compound & space group & case & functional & remark & volume per atom [Å³/atom] \\
\hline
Be$_{2}$SSe & I$\bar{4}$2d, tetragonal & -3% biaxial strain in the (100) plane & DFT (PBEsol) & - & 14.9 \\
BaFe2Se4 & I4/m & +1.5% biaxial strain in the (001) plane & PET-OMat-S (machine-learned potential) & not the ground state & 25.8 \\